Computed values

OH-terminated m-ZrO2(-111) (4.5 bridging OH nm⁻²), surface Zr atom (bonded to 6 O, and to O of the adsorbate; 1.7 Å below the adsorbate-free surface's top heavy atom) beside reacted CF3COOH (split into C2F3O2 (on Zr) and H (on O)), surface coverage 0.75 nm⁻²
functional: r²SCAN ΔSCF on r²SCAN+rVV10 geometries
remark: its lab check passed, but had no case like this; its calibration, in a metal, may not carry over; other products may be lower; less sure for a transition metal in a compound
Zr 3d5/2 core-electron binding energy (CEBE) from the adsorbate-free substrate's vacuum level on a scale anchored to one measured line: 186.31 eV